| Formula | Symmetry | Case | Method | Remark | Result |
|---|---|---|---|---|---|
| paracelsian-type SrGa₂Si₂O₈ | - | point defect Vac(O), site 4e at 0.01 0.07 0.31 | DD-RSH-CAM | further charges may be stable | ε(+2/0) − E_v 4.63 eV; E_c − ε(+2/0) 3.97 eV |
| Zn3WN4 | Pmn21 | N vacancy, site 2a at 0 0.14 0.62 | r2SCAN with HSE06 band edges | further charges may be stable | unpaired electron number in the q = +2 state 1; unpaired electron number in the q = +1 state 0.00; unpaired electron number in the q = 0 state 1; unpaired electron number in the q = -2 state 1; unpaired electron number in the q = -3 state 0.00 |
| ordered In₀.₇₅Al₀.₂₅P | #215 | (210) facet, terminated by P over 2 In, from the bulk band edges | HSE06 | - | ionization energy 5.18 eV |
| Bi₆SiTe₁₀ | #166 | (0001) facet, terminated by Te over Bi, Te, Bi, Te, Te, Bi, Te and Si, from the bulk band edges | r2SCAN+rVV10 | - | ionization energy 5.09 eV |
| Ga(SO₄)F | #2 | (011) facet, terminated by O over S | r2SCAN | - | E_surf 0.51 J/m² |
| TiSn₉O₂₀ | #12 | point defect Ti(Sn), site 4i at 0.2 0 0.2, in the growth that favours it most | r2SCAN with HSE06 band edges | - | energy of formation for net charge 0 with the electron chemical potential at the VBM 0.24 eV; energy of formation for net charge -1 with the electron chemical potential at the VBM 3.88 eV |
| ZrSnS₃ | #62 | point defect Sᵢ, in the growth that favours it most | r2SCAN+rVV10 with HSE06 band edges | further charges may be stable | E_form (E_F at midgap) 1.69 eV |
| TmPtSi | #62 | (100) facet, terminated by Si over Pt and, on the other side, terminated by 2 Tm over Si | r2SCAN | - | surface energy averaged over both terminations 1.79 J/m²; mean direction-averaged surface stress (tensile positive) 1.4 N/m |
| C₆H₈Cl₂CuN₂ | #12 | (100) facet, terminated by H₂Cl over 2 H, from the bulk band edges | HSE06 | - | ionization energy 7.26 eV |
| RbBaScSi₃O₉ | #14 | point defect Vac(O), site 4e at 0.1 0.71 0.0 | DD-RSH-CAM | further charges may be stable | ε(+2/+1) − E_v 4.81 eV; E_c − ε(+2/+1) 3.90 eV; ε(+1/0) − E_v 5.11 eV; E_c − ε(+1/0) 3.60 eV |
| InAsS₃ | #62 | point defect S(As) | r2SCAN+rVV10 with HSE06 band edges | - | zero-phonon line (ZPL) for electron capture at q = 0 0.85 eV; relaxation energy for electron capture in charge state 0 0.34 eV; average phonon energy for electron capture in charge state 0 27 meV; lower bound on the Huang–Rhys factor S for electron capture in charge state 0 12.8; classical barrier height E_b for radiationless electron capture at defect charge 0 0.19 eV; luminescence peak if a centre of charge 0 captures an electron radiatively 0.51 eV |
| ZnSO₄ (zinc sulfate) | #63 | (110) facet, terminated by O over S and 2 O, from the bulk band edges | HSE06 | - | electron affinity χ 5.30 eV |
| SbP₂O₆ | #63 | (100) facet, terminated by a half-occupied layer of Sb over 2 O | r2SCAN | - | workfunction 4.00 eV |
| YBiO₃ | #161 | point defect N(O) | r2SCAN with HSE06 band edges | further charges may be stable | zero-phonon line (ZPL) for electron capture at q = 0 3.00 eV; relaxation energy for electron capture in charge state 0 0.99 eV; average phonon energy for electron capture in charge state 0 43 meV; lower bound on the Huang–Rhys factor S for electron capture in charge state 0 23.3; classical barrier height E_b for radiationless electron capture at defect charge 0 1.02 eV; luminescence peak if a centre of charge 0 captures an electron radiatively 2.01 eV |
| BaCdSb₂ | #139 | (105) facet, terminated by a half-occupied layer of Sb over Cd | r2SCAN+rVV10 | - | azimuthally averaged tensile surface stress 0.4 N/m |
| CaTa4O11 | P6322 | neutral Ca vacancy, Ca-rich | r2SCAN | - | energy of formation 11.33 eV |